Computed values

| Crystal | Case | Functional | Remark | pre-reaction IR intensity summed over their stretching modes, with the field perpendicular to the surface [km/mol] |
|---|---|---|---|---|
| hydroxylated monoclinic HfO2(001), with 7.6 bridging OH per nm² | those unreacted O-H bonds that were held in place (1 per cell) around the step O-H* + (O)2HfCl2* → (O)3HfCl* + HCl (earlier: HfCl4 binds at O-H and loses Cl as HCl, then the grafted group loses Cl as HCl to another O-H; one surface proton had also moved), 1.1 nm² cell | finite-field PBEsol | not checked against measurements; each bond is taken as a local mode | 8 |